CdZn3S3Se (P3m1), neutral Zn vacancy (next to 1 S and 3 Se), 32-atom cell; DFT (r2SCAN); mean outward shift of the defect site's first shell of neighbours -0.064 Å; largest shift of a host atom 0.089 Å
MoPt6Ni5 (Cmmm), neutral Pt_Ni (site 3 of 3), 36-atom cell; DFT (r2SCAN); mean outward shift of the defect site's first shell of neighbours 0.037 Å; largest shift of a host atom 0.063 Å
TiMn2Al (Fm-3m), neutral Va_Ti, 32-atom cell; DFT (r2SCAN) (remark: doubtful); mean outward shift of the defect site's first shell of neighbours -0.091 Å; largest shift of a host atom 0.091 Å
Sc3Rh2Al (P4/mmm), neutral Va_Rh, 24-atom cell; DFT (r2SCAN); mean outward shift of the defect site's first shell of neighbours -0.019 Å; largest shift of a host atom 0.073 Å
GaAl2P3 (P3m1), neutral Va_P (next to 3 Al and 1 Ga), 24-atom cell; DFT (r2SCAN); mean outward shift of the defect site's first shell of neighbours -0.122 Å; largest shift of a host atom 0.425 Å
W2Al5 (P4/mbm), neutral Al vacancy (site 2 of 2), 42-atom cell; DFT (r2SCAN) (remark: doubtful: a label or description may not fit the structure that was computed); mean outward shift of the defect site's first shell of neighbours -0.211 Å
Na2TlBiI6 (R3), neutral Na vacancy (site 1 of 2), 30-atom cell; DFT (r2SCAN); mean outward shift of the defect site's first shell of neighbours 0.065 Å; largest shift of a host atom 0.364 Å
Sc5Si2Te (Fmmm), neutral Si-on-Te antisite, 32-atom cell; DFT (r2SCAN); mean outward shift of the defect site's first shell of neighbours -0.092 Å; largest shift of a host atom 0.102 Å
Cs2SrMnBr6 (P-3m1), neutral Va_Cs, 30-atom cell; DFT (r2SCAN); mean outward shift of the defect site's first shell of neighbours 0.074 Å; largest shift of a host atom 0.234 Å
double perovskite Pb2CoTeO6 (C2/m), neutral Va_Pb, 30-atom cell; hybrid DFT (HSE06) (remark: doubtful: a label or description may not fit the structure that was computed); mean outward shift of the defect site's first shell of neighbours 0.195 Å
ScCrS3 (R-3), neutral Sc_Cr, 30-atom cell; hybrid DFT (HSE06); mean outward shift of the defect site's first shell of neighbours 0.112 Å; largest shift of a host atom 0.122 Å
LaIrSbO (P4/nmm), neutral Ir-on-La antisite, 32-atom cell; DFT (r2SCAN); mean outward shift of the defect site's first shell of neighbours 0.012 Å; largest shift of a host atom 0.066 Å
ordered Cd0.4Zn0.6S0.6Se0.4 (Imm2), neutral Va_Se (next to 4 Zn), 30-atom cell; DFT (PBEsol); mean outward shift of the defect site's first shell of neighbours -0.291 Å; largest shift of a host atom 0.771 Å
CsSr2Nb3O10 (P4/mmm), neutral Va_O (5-fold site), 32-atom cell; DFT (r2SCAN); mean outward shift of the defect site's first shell of neighbours 0.457 Å; largest shift of a host atom 0.457 Å
ordered MoS0.25Se0.75Te (P1), neutral Se_Mo (next to 2 S, 2 Se and 2 Te), 24-atom cell; r²SCAN+rVV10; mean outward shift of the defect site's first shell of neighbours 0.127 Å; largest shift of a host atom 0.289 Å
MoFeIr6 (P4/mmm), neutral Va_Fe, 32-atom cell; DFT (r2SCAN) (remark: not the ground state); mean outward shift of the defect site's first shell of neighbours -0.002 Å; largest shift of a host atom 0.042 Å
BaLaAuTe3 (Cmcm), neutral Au_La, 36-atom cell; DFT (r2SCAN); mean outward shift of the defect site's first shell of neighbours -0.170 Å; largest shift of a host atom 0.475 Å
LiHSe (Cc), neutral Va_Li, 72-atom cell; DFT (PBEsol); mean outward shift of the defect site's first shell of neighbours -0.180 Å; largest shift of a host atom 1.236 Å
Ru2RhAl3 (P-3m1), neutral Va_Al (next to 2 Rh and 6 Ru), 36-atom cell; DFT (r2SCAN); mean outward shift of the defect site's first shell of neighbours -0.061 Å; largest shift of a host atom 0.079 Å
V6PtGa (Pm-3), neutral Va_Pt, 32-atom cell; DFT (r2SCAN); mean outward shift of the defect site's first shell of neighbours -0.057 Å; largest shift of a host atom 0.066 Å
ordered Hf0.2Ti0.8SeTe (P3m1), neutral Va_Ti (site 2 of 4), 45-atom cell; r²SCAN+D3(BJ); mean outward shift of the defect site's first shell of neighbours -0.098 Å; largest shift of a host atom 0.173 Å
CaRhGa3 (I4mm), neutral Ga vacancy (8-fold site), 25-atom cell; DFT (r2SCAN); mean outward shift of the defect site's first shell of neighbours -0.292 Å; largest shift of a host atom 0.866 Å
Ba3Cu2Fe2O5Se2 (I4/mmm), neutral Va_Se, 28-atom cell; DFT (PBEsol) (remark: not the ground state); mean outward shift of the defect site's first shell of neighbours -0.213 Å; largest shift of a host atom 0.223 Å
CrNi7 (P4/mmm), neutral Va_Cr, 32-atom cell; DFT (PBEsol) (remark: doubtful); mean outward shift of the defect site's first shell of neighbours -0.014 Å; largest shift of a host atom 0.019 Å